| Crystal | Symmetry | Case | Functional | Remark | Result |
|---|---|---|---|---|---|
| amorphous Al2O3 with 7.2 OH per nm², carrying the product of O-H* + Mo(NMe2)4 → O-Mo(NMe2)3* + HNMe2 | - | reaction Mo(NMe2)3* + H2 → MoH(NMe2)2* + HNMe2, 1.11 nm² cell, gas at 10 Pa | transition-state theory on optB88-vdW//r2SCAN+rVV10 | not checked against measurements; one patch of a glass that a learned potential made; the path was followed in a higher electronic state; the precursor's own reaction is doubtful; the slab has a lower form | Arrhenius activation energy for desorption of the gaseous product at 250 °C 1.42 eV; common logarithm of k_des in s⁻¹ for the volatile product at 250 °C 4.8 |
| half-monolayer (2×1) phase of O in triply coordinated sites on Mo(110) | - | S atom (bonded to H and C, and to Mo of the surface) of intact adsorbed BuSH, at a coverage of 0.89/nm² | RPBE ΔSCF on r2SCAN+rVV10 geometries | its lab check passed, but had no case like this; at best metastable, as a reacted form is lower | S 2p3/2 binding energy (referenced to the Fermi level, calibrated to one measured line) 163.68 eV |
| amorphous In-Ga-Zn oxide (In:Ga:Zn = 2:1:2) | - | O atom (bonded to 2 In, 1 Ga and 1 Zn; to 3 In and 1 Ga without the defect; 3.30 Å from the defect) at an O vacancy holding one H (charge -1; as H on metal; the missing O was bonded to 1 In, 1 Ga and 2 Zn; nearest metals Ga at 1.5 Å, In at 1.9 Å, Zn at 2.2 Å, In at 3.0 Å and In at 3.6 Å) | DFT-r2SCAN | such values missed their lab check; a learned potential made the glass; metals trap two of the electrons, and in HSE06 such forms are almost never as stable as charge +1 | electric quadrupole coupling constant C_Q of the O-17 nucleus 3.80 MHz; EFG asymmetry parameter η 0.44 |
| a-Si3N4 with 4.3 F/nm² and 4.3 NH/nm² | - | reaction BuSH → SBu* + H* (by S-H scission, opening one of the surface's Si-N bonds; BuSH = butanethiol), surface cell area 1.16 nm² | r2SCAN+rVV10 | this method missed its lab check on barriers; its edge-sharing tetrahedra may be unusually reactive; one patch of a glass that a learned potential made; the slab has a lower form | surface reaction barrier starting from the adsorbed state 0.97 eV; transition-state energy relative to the separated reactants 0.27 eV |
| NH3 adsorbate on Si(111) with a complete Si–F termination layer | - | non-dissociative adsorption, θ = 0.87 nm⁻² | HSE06-D3//r2SCAN+rVV10 | not checked against measurements; an idealized termination | adsorbate binding energy E_b (more negative = stronger binding) -0.35 eV |
| C6H5NH2 on clean Ir(111) | - | non-dissociative adsorption, θ = 0.98 nm⁻² | r2SCAN+rVV10 | - | shortest bond from adsorbate N to surface Ir 2.20 Å; shortest bond from adsorbate C to surface Ir 2.15 Å; largest adsorption-induced change in C-C bond length 0.104 Å; largest C-N bond length change, adsorbed minus free molecule 0.064 Å; largest N-H bond length change, adsorbed minus free molecule 0.010 Å |
| single Co atom adsorbed at a close-packed step of Cu(100) | - | - | RPBE | the same calculation in r2SCAN+rVV10 missed its lab check on barriers | E_d on the upper terrace (hop mechanism) 0.574 eV; activation energy for adatom hopping along the foot of the step 0.349 eV; step-edge crossing barrier for a downward hop, referenced to the adatom at the upper edge 0.850 eV; step-edge (Ehrlich–Schwoebel) barrier for interlayer hopping, descent saddle minus terrace saddle 0.331 eV; descent saddle-point energy for the exchange mechanism, relative to the upper-edge adsorption site 0.462 eV; Ehrlich-Schwoebel (ES) barrier, exchange mechanism, as descent saddle minus terrace saddle -0.057 eV |
| gaseous TiMeCl2⁻ | - | triplet, anion of: dichloro(methyl)titanium | ωB97X-D3(BJ) | - | minimum Hirshfeld atomic spin population ρ_s(Cl) 0.02; highest chlorine atomic spin population (Hirshfeld) 0.05 |
| 4H-SiC | P63mc | native C interstitial, 4H polytype, charge +1, spin 1/2, about C1 symmetry, nucleus: Si with 4 C at 1.83 to 1.87 Å, 1.83 Å from the atom with the most spin | DFT-HSE06 | - | ∫(ρ↑ − ρ↓) dV over the atom's Voronoi cell 0.018 electrons; local s-channel spin population (PAW-sphere projection) 0.002 electrons; p-orbital spin population in the atom's PAW sphere 0.002 electrons; N_d↑ − N_d↓ in the atom's PAW sphere 0.009 electrons |
| one fluorine atom introduced into the amorphous Ta4N5 structure | - | not ZPE-corrected, mean across cells | RPBE on rescaled r2SCAN geometries | not checked against measurements; a most stable site has a host atom moved to another place, and a lower one may have been missed; a learned potential made the glass | incorporation energy per atom at the most stable site (F2 gas reference) -3.64 eV |
| atomic N on bare m-ZrO2 (-111) | - | surface coverage 0.75 /nm² | r2SCAN+rVV10 | not checked against measurements; a bond of the surface opens | adsorbate binding energy E_b (more negative = stronger binding) -2.07 eV; energy of adsorption from half an isolated N2 molecule 2.72 eV |
| low quartz (SiO2) | - | substitutional C impurity at the O site complexed with a substitutional Ge impurity at the Si site, charge -1, spin 1/2, about C1 symmetry, nucleus: O with 1 Si at 1.60 Å and 1 Ge at 1.78 Å, 2.93 Å from the atom with the most spin | r2SCAN on HSE06 geometries | in a test radical the isotropic part was over 25% off the all-electron value | ¹⁷O Fermi contact term -3.12 MHz; uniaxial hyperfine constant b of the oxygen-17 nucleus (A∥ = a + 2b) -2.72 MHz |
| the reaction Rh(acac)3(g) + 3/2 CH3OH(g) → Rh(s) + 3 Hacac(g) + 3/2 HCHO(g) | - | Hacac: acetylacetone (enol), acac: acetylacetonate | ωB97M(2) with measured sublimation enthalpies | the same calculation in ωB97M-V missed its lab check | change in enthalpy on reaction, ΔH, at 298 K 0.83 eV |
| amorphous InGaZnO4 quenched at 3 K/ps | - | Zn atom (bonded to 4 O and 1 H; to 4 O without the defect; 1.94 Å from the defect) at an O vacancy holding one H (charge -1; as H on metal; the missing O was bonded to 1 In, 1 Ga and 2 Zn; nearest metals Zn at 1.6 Å, Zn at 1.9 Å, Ga at 2.2 Å, In at 2.6 Å and Ga at 3.0 Å) | DFT-r2SCAN | not checked against measurements; a learned potential made the glass; metals trap two of the electrons, and in HSE06 such forms are almost never as stable as charge +1; without the cell's charged background, about 0.2 eV higher per unit of positive charge; with the core hole its sign may differ | Zn 1s XPS binding energy shift (initial-state approximation) referenced to the mean of all Zn sites in the defect-free film 0.28 eV; Zn 1s binding energy shift in the initial-state approximation, relative to the same atom without the defect 0.30 eV |
| amorphous In-Ga-Zn oxide (In:Ga:Zn = 1:2:1) | - | Ga atom (neighbours O at 1.87, 1.88, 1.90 and 2.02 Å; nearest metal Zn at 2.83 Å; 1.85 Å from the defect) at an O vacancy holding one H (charge 0; as H on metal; the missing O was bonded to 1 In and 2 Ga; nearest metals In at 1.7 Å, Ga at 1.8 Å, In at 2.7 Å, Ga at 2.8 Å and Ga at 3.3 Å) | LAK on r2SCAN geometries | a learned potential made the glass; it may ionize in a larger cell; this form is never the stable one in HSE06 | l = 0 component of the spin population in the atom's PAW augmentation sphere 0.045 electrons; p-orbital spin population in the atom's PAW sphere 0.041 electrons; atomic d spin population ρ_d within the PAW radius 0.011 electrons |
| the second transition state in the aqueous oxidation of the Si-H bond of Si(NH2)3-H (a cluster model of hydrogen-rich nitride or polysilazane) by HO2⁻ | - | 3 further explicit waters, etchant at 1 mol/L, multistep oxidation; at this point: H-O forms, Si-H breaks, O-O breaks and H transfer | ωB97M-V/SMD//B3LYP-D4 | probably too high, as this functional overestimates saddles with a long O-O bond | Wiberg bond order (WBO) of the silicon–hydrogen bond to the leaving group 0.49; IAO charge on the central Si atom 1.57 e; IAO charge on the leaving H -0.21 e |
| Pca21-phase HfO2 with Zr on 25% of cation sites, the Zr dopants taking adjacent cation planes normal to the polar phase's c axis in succession | - | relaxed lattice, Hf24Zr8O64 simulation cell | r2SCAN+rVV10 | - | average Born effective charge of Zr 5.31 e; average Born effective charge of Hf 5.23 e; average Born effective charge of O -2.62 e |
| amorphous MoO3 with 4.1 OH/nm² (model of the native oxide on Mo) | - | reaction O-H* + Hf(MeCp)2Me(OMe) → O-Hf(MeCp)2Me* + MeOH (Hf(MeCp)2Me(OMe) = methoxo(methyl)bis(methylcyclopentadienyl)hafnium), surface cell area 1.46 nm² | r2SCAN+rVV10 | this method missed its lab check on barriers; a lower, reacted state exists; an electron probably moves on adsorption; from a constrained structure, not a true saddle; one patch of a glass that a learned potential made | surface reaction barrier starting from the adsorbed state 0.13 eV |
| gas-phase reaction MoBr4 + NH3 → MoBr3(NH2) + HBr | - | - | transition-state theory on ωB97M-V//PBE0-D3(BJ) | not checked against measurements; the barrier from the reactants' complex may be much higher | log10 of the pseudo-first-order rate coefficient (s⁻¹) at 200 °C under 100 Pa of the co-reactant -3.7; log10 of the pseudo-first-order rate coefficient (s⁻¹) at 300 °C under 100 Pa of the co-reactant -2.4; log10 of the pseudo-first-order rate coefficient (s⁻¹) at 400 °C under 100 Pa of the co-reactant -1.5 |
| amorphous In-Ga-Zn-O (In:Ga:Zn = 2:2:1) | - | O atom (bonded to 1 Ga and 2 Zn; 2.49 Å from the defect) at interstitial H (charge -1; as H on metal; nearest metals Ga at 1.7 Å, Zn at 1.8 Å, Zn at 2.7 Å, Ga at 3.0 Å and Ga at 3.1 Å) | DFT-r2SCAN | such values missed their lab check; a learned potential made the glass; usually not the lowest form at this charge | electric quadrupole coupling constant C_Q of the O-17 nucleus 4.30 MHz; EFG asymmetry parameter η 0.58 |
| amorphous Ga-Zn oxide (Ga:Zn = 1:5) | - | O atom (bonded to 1 Ga and 2 Zn; 2.80 Å from the defect) at an O vacancy holding one H (charge +1; as H on metal; the missing O was bonded to 4 Zn; nearest metals Zn at 1.7 Å, Zn at 2.1 Å, Zn at 2.7 Å, Zn at 2.7 Å and Ga at 3.2 Å) | DFT-r2SCAN | such values missed their lab check; a learned potential made the glass | electric quadrupole coupling constant C_Q of the O-17 nucleus -3.23 MHz; EFG asymmetry parameter η 0.81 |
| bare Ru(0001) | - | reaction Hf(NMe2)4 → C8H23HfN4* + H* (by C-H scission; Hf(NMe2)4 = tetrakis(dimethylamido)hafnium) at a full inhibitor layer of isopropanol (bound by iPrOH → C3H7O* + ½ H2; 3.8 per nm²), less one molecule per cell,, 1.57 nm² cell | r2SCAN+rVV10 | not checked against measurements; no path to this product was searched; the inhibitors move aside, over an unknown barrier | ΔE_rxn (separated reactants → adsorbed products) -1.78 eV |
| tetragonal Mo2 N1 | I41/amd | random substitution of molybdenum by aluminum, 3.1 defects per 100 lattice sites, i.e. 5% of the Mo sublattice | LDA on PBEsol geometries | the perfect host distorts too; even the perfect host changes shape in PBEsol, so it may not keep this structure | N(E_F) 0.57 states/(eV atom) |
| gallium–barium neutral-atom pair in isolation | - | positive sign corresponds to δ+ on Ba, lowest electronic state obtained | scalar-relativistic r2SCAN | - | electric dipole moment at an internuclear distance of 0.3 Å 1.30 D; electric dipole moment at an internuclear distance of 0.35 Å 1.02 D; electric dipole moment at an internuclear distance of 0.4 Å 0.78 D; electric dipole moment at an internuclear distance of 0.45 Å -0.78 D; electric dipole moment at an internuclear distance of 0.5 Å -1.85 D; electric dipole moment at an internuclear distance of 0.6 Å 2.66 D |
| yttrium–lanthanum neutral-atom pair in isolation | - | zero of energy at infinitely separated atoms, lowest electronic state obtained | scalar-relativistic LDA | not checked against measurements | energy relative to the separated atoms at R = 0.35 Å 8388.2 eV; energy relative to the separated atoms at R = 0.4 Å 5746.0 eV; energy relative to the separated atoms at R = 0.45 Å 4116.3 eV; energy relative to the separated atoms at R = 0.5 Å 3048.2 eV; energy relative to the separated atoms at R = 0.6 Å 1745.8 eV; energy relative to the separated atoms at R = 0.7 Å 1013.9 eV |
| gas-phase electron-impact dissociative ionization AlH + e⁻ → H⁺ + Al + 2e⁻ | - | - | PBE0-D3(BJ)//ωB97X-D3(BJ) | not checked against measurements | E_th (thermochemical, 0 K) 16.52 eV |
| a-InZnO (In:Zn = 1:3) | - | O atom (bonded to 1 In and 3 Zn; to 1 In and 4 Zn without the defect; 2.60 Å from the defect) at interstitial H (charge -1; as H on metal; nearest metals Zn at 1.6 Å, Zn at 1.7 Å, Zn at 2.6 Å, Zn at 2.6 Å and Zn at 2.8 Å) | HSE06 on r2SCAN geometries | such values missed their lab check; a learned potential made the glass; usually not the lowest form at this charge; includes a lasting rearrangement of the glass | electric quadrupole coupling constant C_Q of the O-17 nucleus 2.08 MHz |
| gaseous Y(OH)3⁻ | - | doublet, anion of: trihydroxoyttrium | ωB97X-D3(BJ) | a structure keeps a stray imaginary mode | Hirshfeld charge on Y 0.14 e; Hirshfeld partial charge of each hydroxide ligand -0.38 e; Hirshfeld ρ_s(Y) 0.95; spin population on each coordinated hydroxide from Hirshfeld analysis 0.02 |
| ZB AlN containing 50% yttrium (cation basis) | - | σ = 0, single SQS configuration, Al24Y24N48 | DFT-PBEsol | not checked against measurements | unit-cell dimension a 4.789 Å |
| the gas-phase dissociative ionization e⁻ + GeOBr → GeO + Br⁺ + 2 e⁻ | - | - | CCSD(T)//ωB97X-D3(BJ) | not checked against measurements | E_th (thermochemical, 0 K) 12.41 eV |
| gas-phase dissociative electron attachment e⁻ + VCp2 → VCp⁻ + Cp | - | - | r2SCAN-D4//ωB97X-D3(BJ) | not checked against measurements; a ground state's spin is unsure | E_th (thermochemical, 0 K) 4.40 eV |
| first reaction intermediate formed when HF breaks the Si-O bond of SiF3-OSiF3 (a model cluster for SiO2) in water | - | 3 further explicit waters, etchant at 1 mol/L, associative path; at this point: adduct | B3LYP-D4/C-PCM | - | Si–O distance to the leaving group 1.669 Å |